Within r²SCAN+rVV10, rhombohedral Sc$_5$SiTe$_4$ (R-3m) is found to have a shear elastic modulus of 43 GPa and an elastic modulus (E) of 108 GPa.

Within r²SCAN+U, triclinic zinc manganese fluoride ZnMn$_{23}$F$_{48}$ (P1) is found to have an atomic volume of 12.9 Å^3/atom.